{"formula": "antipolar o-Hf0.5Zr0.5O2 (Pbca) with 6.25% of cation sites occupied by Ca and 12.5% by Nb", "case": "zero pressure, one Hf13Zr13Nb4Ca2O64 SQS", "xc": "HSE06 on r2SCAN+rVV10 geometries", "remark": "not checked against measurements", "theoretical band gap E_g (counting any defect levels) [eV]": 4.2}
{"formula": "rutile cell of 8 TiO2 formula units with 1 Ti replaced with In and 1 H inserted interstitially", "case": "minimum-energy configuration among those examined, symmetry P1, at zero applied stress", "xc": "DD-PBE0 on r2SCAN+rVV10 geometries", "remark": "not checked against measurements", "theoretical band gap E_g [eV]": 3.5}
{"formula": "Y-doped tetragonal (P42/nmc) ZrO2 with Y on 18.8% of cation sites and compensating vacancies on 4.69% of O sites", "case": "zero pressure, one Zr26Y6O61 SQS", "xc": "DFT-HSE06", "remark": "not checked against measurements; the tetragonal cell is distorted, and is tetragonal only on average; nearer to cubic than to tetragonal", "theoretical band gap E_g (counting any defect levels) [eV]": 5.5}
{"formula": "HfO2:Gd (6.25 cat%) in the monoclinic P21/c phase with compensating V_O on 1.56% of sites", "case": "epitaxially strained to the (111) plane of the polar phase at -1% biaxial strain, in its own lowest-energy orientation, single Hf30Gd2O63 SQS", "xc": "r2SCAN+rVV10", "remark": "not checked against measurements; the monoclinic phase is strongly distorted; 4f levels left out", "theoretical band gap E_g (counting any defect levels) [eV]": 4.5}
{"formula": "Sc-substituted rutile TiO2 (8-f.u. supercell, 2 Sc_Ti, 1 oxygen vacancy)", "case": "lowest arrangement found, (110) film clamped to the lattice of IrO2, space group Imm2", "xc": "HSE06 on r2SCAN+rVV10 geometries", "remark": "not checked against measurements; for one orientation of the dopants", "theoretical band gap E_g [eV]": 4.1}
{"formula": "h-BN-like GaN with 16.7% Sc substitution on the cation sublattice, layers constrained to be planar", "case": "zero pressure, one Ga40Sc8N48 SQS", "xc": "HSE06 on r2SCAN+rVV10 geometries", "remark": "this method missed its lab check", "theoretical band gap E_g (counting any defect levels) [eV]": 2.8}
{"formula": "polar orthorhombic (Pca21) Hf0.5Zr0.5O2 with Ge on 3.12% of the cation sites", "case": "stress-free, one quasi-random Zr16Hf15GeO64 cell", "xc": "r2SCAN+rVV10", "remark": "not checked against measurements", "theoretical band gap E_g (counting any defect levels) [eV]": 4.4}
{"formula": "tetragonal (P42/nmc) ZrO2 with Al on 12.5% of the cation sites, Si on 6.25% of the cation sites and compensating vacancies on 3.12% of the O sites", "case": "stress-free, one quasi-random Zr26Al4Si2O62 cell", "xc": "DFT-HSE06", "remark": "not checked against measurements", "theoretical band gap E_g (counting any defect levels) [eV]": 5.5}
{"formula": "polar orthorhombic (Pca21) HfO2 with Fe on 12.5% of the cation sites and compensating vacancies on 3.12% of the O sites", "case": "stress-free, one quasi-random Hf28Fe4O62 cell, uniform polarization reversal with the polar and spacer layers swapping roles", "xc": "HSE06 on r2SCAN+rVV10 geometries", "remark": "the band's highest image may be no saddle; an electronic state is unsure; another path to the same state is lower", "theoretical band gap E_g (at the transition state) [eV]": 3.7}
{"formula": "rock-salt MgO with 4 Be for Mg in 16 formula units", "case": "lowest arrangement found, stress-free, space group Pmn21", "xc": "HSE06 on r2SCAN+rVV10 geometries", "remark": "not checked against measurements", "theoretical band gap E_g [eV]": 6.6}
{"formula": "wurtzite-structure GaN with 8.33% of its cation sites occupied by In", "case": "(0001) film, equibiaxial strain -3%, one SQS realization, cell contents Ga44In4N48", "xc": "HSE06 on r2SCAN+rVV10 geometries", "remark": "this method missed its lab check", "theoretical band gap E_g (counting any defect levels) [eV]": 3.0}
{"formula": "NaCl-type Ga0.75Sc0.25N with B substituting 2.08% of the cations", "case": "zero pressure, one Ga35Sc12BN48 SQS", "xc": "DFT (LDA)", "remark": "the same calculation in HSE06 missed its lab check", "theoretical band gap E_g (counting any defect levels) [eV]": 1.6}
{"formula": "12.5 cat% Si-doped t-ZrO2 (P42/nmc) with dopants filling, one after another, neighboring cation layers normal to the polar-phase a axis", "case": "Zr28Si4O64 supercell, zero stress", "xc": "DFT-PBEsol", "remark": "not checked against measurements; the tetragonal cell is distorted, and is tetragonal only on average", "theoretical band gap E_g (counting any defect levels) [eV]": 3.9}
{"formula": "Y/Nb co-substituted Pca2₁ ZrO2 (Y on 12.5% of cation sites, Nb on 12.5% of cation sites)", "case": "zero external stress, single Zr24Y4Nb4O64 SQS cell, lowest-lying free (unconstrained) switching path found, 32-f.u. cell", "xc": "HSE06 on r2SCAN+rVV10 geometries", "theoretical band gap E_g (at the transition state) [eV]": 4.8}
{"formula": "layered hexagonal (held flat) Al0.67Sc0.33N with Y on 2.08% of the cation sites", "case": "stress-free, one quasi-random Al31Sc16YN48 cell", "xc": "HSE06 on r2SCAN+rVV10 geometries", "remark": "this method missed its lab check", "theoretical band gap E_g (counting any defect levels) [eV]": 2.6}
{"formula": "NaCl-type AlN with Ga substituting 8.33% of the cations", "case": "zero pressure, one Al44Ga4N48 SQS", "xc": "HSE06 on r2SCAN+rVV10 geometries", "remark": "this method missed its lab check", "theoretical band gap E_g (counting any defect levels) [eV]": 5.3}
{"formula": "wurtzite GaN co-doped with Be (8.33% of cation sites) and Sn (8.33% of cation sites)", "case": "zero pressure, one Ga40Be4Sn4N48 SQS", "xc": "DFT-r2SCAN", "remark": "the same calculation in HSE06 missed its lab check", "theoretical band gap E_g (counting any defect levels) [eV]": 1.8}
{"formula": "h-BN-like AlN with 33.3% Y substitution on the cation sublattice, layers constrained to be planar", "case": "zero pressure, one Al32Y16N48 SQS", "xc": "HSE06 on r2SCAN+rVV10 geometries", "remark": "this method missed its lab check", "theoretical band gap E_g (counting any defect levels) [eV]": 2.5}
{"formula": "wurtzite-structure AlN with 25% of its cation sites occupied by Er", "case": "stress-free, single Al36Er12N48 special quasirandom structure, collective polarization reversal through the hexagonal-BN-like intermediate", "xc": "HSE06 on r2SCAN+rVV10 geometries", "remark": "4f levels left out", "theoretical band gap E_g (at the transition state) [eV]": 2.8}
{"formula": "3L WS2 (AbA BaB AbA)", "case": "stacking listed bottom to top, anions in uppercase", "xc": "DFT (LDA)", "remark": "not checked against measurements", "theoretical band gap E_g [eV]": 1.1}
{"formula": "t-Hf0.5Zr0.5O2 (P42/nmc) with 6.25% N on the anion sites and 3.12% compensating O vacancies (per O site)", "case": "zero pressure, one Hf16Zr16O58N4 SQS", "xc": "DFT (LDA)", "remark": "not checked against measurements", "theoretical band gap E_g (counting any defect levels) [eV]": 3.5}
{"formula": "tetragonal (P42/nmc) ZrO2", "case": "clamped to the polar phase's (101) plane at +1% biaxial strain, in its own lowest orientation", "xc": "HSE06 on r2SCAN+rVV10 geometries", "remark": "not checked against measurements", "theoretical band gap E_g [eV]": 5.7}
{"formula": "Mg/O co-substituted wurtzite AlN (8.33% of cation sites Mg, 8.33% of anion sites O)", "case": "stress-free, single Al44Mg4N44O4 special quasirandom structure, collective polarization reversal through the hexagonal-BN-like intermediate", "xc": "HSE06 on r2SCAN+rVV10 geometries", "theoretical band gap E_g (at the transition state) [eV]": 4.4}
{"formula": "rutile TiO2", "case": "(101) film clamped to the lattice of SnO2, space group Pc", "xc": "G0W0@PBEsol on r2SCAN+rVV10 geometries", "remark": "not checked against measurements", "theoretical band gap E_g [eV]": 3.9}
{"formula": "Pca2₁ HfO2 with 9.38% Co on cation sites, compensated by vacancies on 4.69% of O sites", "case": "zero pressure, one Hf29Co3O61 SQS", "xc": "DFT-HSE06", "remark": "not checked against measurements", "theoretical band gap E_g (counting any defect levels) [eV]": 3.9}
{"formula": "AbbA BccB stacking configuration of a parallel InSe bilayer", "case": "biaxial strain ε = +4%, site order: bottom to top, uppercase = anion", "xc": "HSE06 on r2SCAN+rVV10 geometries", "remark": "not checked against measurements", "theoretical band gap E_g [eV]": 1.1}
{"formula": "5-layer stack of MoS2 in AbA CaC AbA CaC AcA stacking", "case": "stacking listed bottom to top, anions in uppercase", "xc": "HSE06 on r2SCAN+rVV10 geometries", "remark": "not checked against measurements", "theoretical band gap E_g [eV]": 1.5}
{"formula": "antipolar o-ZrO2 (Pbca) with 3.12% of cation sites occupied by In and 3.12% by Nb", "case": "zero pressure, one Zr30InNbO64 SQS", "xc": "DFT-r2SCAN", "remark": "not checked against measurements", "theoretical band gap E_g (counting any defect levels) [eV]": 3.6}
{"formula": "wurtzite AlN with Sc on 50% of the cation sites", "case": "(0001) film at +2% biaxial strain, one quasi-random Al24Sc24N48 cell, uniform polarization reversal through the layered hexagonal structure", "xc": "HSE06 on r2SCAN+rVV10 geometries", "theoretical band gap E_g (at the transition state) [eV]": 2.1}
{"formula": "Pca2₁ ZrO2 with 3.12% Ba on cation sites, compensated by vacancies on 1.56% of O sites", "case": "epitaxially strained to the (111) plane of the polar phase at +1% biaxial strain, in its own lowest-energy orientation, single Zr31BaO63 SQS", "xc": "HSE06 on r2SCAN+rVV10 geometries", "remark": "not checked against measurements", "theoretical band gap E_g (counting any defect levels) [eV]": 5.3}
{"formula": "Zr-doped wurtzite AlN with Zr on 6.25% of cation sites and charge-compensating vacancies on 2.08% of cation sites", "case": "(0001) film, equibiaxial strain +3%, one SQS realization, cell contents Al44Zr3N48", "xc": "HSE06 on r2SCAN+rVV10 geometries", "remark": "this method missed its lab check", "theoretical band gap E_g (counting any defect levels) [eV]": 3.8}
{"formula": "Sc-doped tetragonal (P42/nmc) HfO2 with Sc on 6.25% of cation sites and compensating vacancies on 1.56% of O sites", "case": "epitaxially strained to the (001) plane of the polar phase at 0% biaxial strain, in its own lowest-energy orientation, single Hf30Sc2O63 SQS", "xc": "HSE06 on r2SCAN+rVV10 geometries", "remark": "not checked against measurements; the tetragonal cell is distorted, and is tetragonal only on average", "theoretical band gap E_g (counting any defect levels) [eV]": 5.7}